First-principles data

r2SCAN+rVV10 run on fluorosilicate glass (SiOF) with 7% F (modelled as Si36F8O68), one Kr atom, at one cell's lowest site, centred 3.19 Å from the nearest atom of the undisturbed glass, closest contact Kr to O 3.27 Å, at rest (remark: the glass is a bond-switching model) finished: Bader charge of Kr = 0.02 e, largest displacement of an atom of the glass = 0.08 Å, strain energy of the glass = 0.01 eV
LAK ΔSCF on r2SCAN geometries run on non-crystalline InGaZnO4, O atom (neighbours Ga at 1.85 Å (which has 4 O), Ga at 1.89 Å (4 O), Zn at 1.93 Å (4 O)), sample 5, generated by quenching, no defect introduced (remark: not checked against measurements; a learned potential made the glass) finished: core-level O 1s binding-energy shift (relative to its element's mean in the defect-free film) = 0.69 eV
r²SCAN run on cadmium telluride (CdTe) [No. 216], shear plane (111), shear direction [1-10], remaining stresses zero finished: shortest Cd-Te distance (among the unstrained crystal's neighbours, at the highest stress) = 2.83 Å, longest Cd-Te distance (among the unstrained crystal's neighbours, at the highest stress) = 2.93 Å
rev-vdW-DF2 run on NiAl(110) slab with one Si atom substituted at the Al site 2.1 Å below its Al/Ni-terminated surface (remark: this method missed its lab check on pure metals) finished: substitution energy (Si taken from solid Si, Al returned to solid Al) = 0.22 eV, segregation energy (from the like site 4.2 Å deep, negative if this site is favored) = -0.17 eV
rev-vdW-DF2 run on the reaction CCCCC* → CCC* + C2* on Si-terminated CoSi2(111) (remark: this method missed its lab check; the surface itself rearranges) finished: activation barrier from the adsorbed reactant = 1.60 eV
transition-state theory on HSE06-D3(BJ)//r2SCAN+rVV10 run on β-Si3N4(0001) with 6.0 OH and 6.0 NH per nm², HfCl4 adsorbed, 1.50 nm² cell, gas at 10 Pa (remark: not checked against measurements; includes a surface proton's move; the slab has a lower form) finished: log10 of the equilibrium fractional coverage by the intact molecule, ignoring reactions (250 °C) = 0.0
r²SCAN run on interstitial H solute at the symmetric tilt grain boundary of C11b MoSi2 with boundary plane (114) and tilt axis [1-10], preferred interstitial site, areal solute density 1/0.81 nm⁻² (remark: not checked against measurements) finished: segregation energy from an interstitial site in bulk MoSi2 (negative if bound) = -0.89 eV
HSE06 (relaxed in HSE06) + transition-state theory with r2SCAN prefactors run on vacant O site in amorphous In–Ga–Zn oxide (In:Ga:Zn = 1:2:1), N = 171 atoms, sample 2 (remark: a learned potential made the glass; not checked against measurements; corrected for the glass's own relaxation) finished: log10 of the defect's diffusivity in cm²/s (charge +2, at 100 °C) = -18.7, log10 of the defect's diffusivity in cm²/s (charge +2, at 200 °C) = -15.3, log10 of the defect's diffusivity in cm²/s (charge +2, at 300 °C) = -13.1, log10 of the defect's diffusivity in cm²/s (charge +2, at 400 °C) = -11.6
LDA run on wurtzite GaN alloyed with B at 4.17% of the cation sites, (0001) film, ε_xx = ε_yy = -3%, single SQS cell (Ga46B2N48) (remark: the same calculation in r2SCAN+rVV10 missed its lab check) finished: optical permittivity perpendicular to c = 5.43, optical permittivity along c = 5.89
a collision-limit estimate on PBE0-D3(BJ) run on gas-phase reaction AlHEt2 → AlEt2 + H (remark: not checked against measurements) finished: log10 of an upper bound on the high-pressure rate constant in s⁻¹ (200 °C) = -20.5, log10 of an upper bound on the high-pressure rate constant in s⁻¹ (300 °C) = -14.1, log10 of an upper bound on the high-pressure rate constant in s⁻¹ (400 °C) = -9.6
r²SCAN run on t-hafnium oxide, tantalum incorporated on the hafnium sublattice (remark: this charge state isn't settled) finished: distance from the Ta atom to its nearest neighbour, O (charge -3) = 2.10 Å, displacement of the Ta atom from the lattice site (charge -3) = 0.48 Å
scalar-relativistic MP2 run on free pair of neutral mercury and lead atoms, b = 0 trajectory on the lowest electronic state found, as a function of relative translational energy (remark: not checked against measurements) finished: distance of closest approach (at 300 eV) = 1.075 Å
harmonic transition-state theory on optB88-vdW//rev-vdW-DF2 run on the reaction Rh(PF3)3* → Rh(PF3)2* + PF3* on Si-terminated MnP-type RhSi(011) (axes b < a < c) (remark: the same calculation in rev-vdW-DF2 missed its lab check on barriers) finished: log10 of the forward rate constant in s⁻¹ (200 °C) = 4.9, log10 of the forward rate constant in s⁻¹ (300 °C) = 6.2, log10 of the forward rate constant in s⁻¹ (400 °C) = 7.1, log10 of the backward rate constant in s⁻¹ (300 °C, per site at unit coverages) = 3.2
RPBE on r2SCAN+rVV10 geometries run on one Cd atom on a free-standing pristine WSe2 monolayer with the trigonal prismatic 1H structure (remark: the same calculation in r2SCAN+rVV10 missed its lab check) finished: binding energy (at its deepest site, against the free atom, positive if bound) = -0.15 eV, energy relative to the free atom (at the transition state for passing through) = 7.12 eV
LAK + defect scattering theory run on zirconium disilicide (ZrSi2) [No. 63], germanium incorporated on the silicon sublattice, Si 4c site with nearest-neighbor Si at 2.39 Å (remark: not checked against measurements) finished: residual resistivity in the dilute limit (averaged over directions) = 0.287 μΩ cm per at.%
r2SCAN + T-matrix and Boltzmann transport run on cubic boron nitride, arsenic interstitial defect, q = +3, n_def = 1 × 10²⁰ cm⁻³, no scattering by free carriers (remark: this method missed its lab check on dopants that give free carriers; the defect's scattering is probably a little low) finished: lattice thermal conductivity at 300 K (with only the defect's force-constant change, as if it had no mass) = 291 W/(m K)
r²SCAN run on fluorine substituting for oxygen in amorphous indium zinc oxide with In:Zn = 1:5, O position with first-shell Zn at 1.98, 2.01 Å and In at 2.16, 2.23 Å in the undefected host, E_F at the CB minimum, (1/2)F2 and (1/2)O2 as energy references (remark: a learned potential made the glass; not checked against measurements; one site in one model; in a larger cell the conduction band may take its electrons) finished: formation energy (charge -1) = 0.92 eV
PBEsol on HSE06 geometries run on 4H-SiC [P63mc], Al on Si's site next to interstitial H, 4H polytype, charge -1, spin 1/2, on the quasi-cubic site of Si, about Cs symmetry, nucleus: Si with 4 C at 1.85 to 1.90 Å, 3.89 Å from the atom with the most spin, mean of 2 alike (remark: this charge is never the stable one) finished: net spin on the atom (in its Voronoi cell) = 0.022 electrons
DD-r2SCAN run on A-type lanthanum oxide, vacancy–hydrogen complex (V(O)–H(i)), ground-state configuration in each charge state (remark: the spin is unsure; not checked against measurements) finished: transition level above valence band (-2/-3) = 5.54 eV, pressure coefficient of the transition level's height above the valence band (-2/-3) = 35 meV/GPa, pressure coefficient of the transition level's depth below the conduction band (-2/-3) = -32 meV/GPa
a collision-limit estimate on r2SCAN-D4//PBE0-D3(BJ) run on gas-phase reaction NHCl2 → NCl2 + H (remark: not checked against measurements) finished: log10 of an upper bound on the high-pressure rate constant in s⁻¹ (200 °C) = -17.3, log10 of an upper bound on the high-pressure rate constant in s⁻¹ (300 °C) = -11.3, log10 of an upper bound on the high-pressure rate constant in s⁻¹ (400 °C) = -7.2
r2SCAN+rVV10 run on zinc blende Al0.67Sc0.33N co-doped with 8.33% Mg and 8.33% Hf on the cation sites, 0 GPa, Al24Sc16Hf4Mg4N48 quasirandom supercell, single configuration (remark: not checked against measurements) finished: energy relative to the wurtzite phase = 138.5 meV per formula unit
optB88-vdW//r2SCAN+rVV10 run on bare TiN(100), reaction C4H9S* + H2O → BuSH + OH* at a full inhibitor layer of butanethiol (bound by BuSH → C4H9S* + ½ H2; 5.6 per nm²), 1.78 nm² cell (remark: r2SCAN+rVV10 missed its lab check on layers' densities and losses; includes a rearrangement of the surface) finished: activation barrier (from the adsorbed state) = 0.09 eV
r2SCAN+rVV10//rev-vdW-DF2 run on SiCl4 adspecies on the Si-terminated (011) surface of PtSi (cell axes b < a < c) (remark: the same calculation in rev-vdW-DF2 missed its lab check on binding energies) finished: harmonic free energy of adsorption at 10 Pa (200 °C) = 0.74 eV, harmonic free energy of adsorption at 10 Pa (300 °C) = 0.96 eV, harmonic free energy of adsorption at 10 Pa (400 °C) = 1.19 eV
PBE0-D3(BJ)//ωB97X-D3(BJ) run on gas-phase addition pathway from VOCl3 + H2O to V(OH)2Cl3 (remark: not checked against measurements) finished: reaction enthalpy at 298 K = 69.2 kJ/mol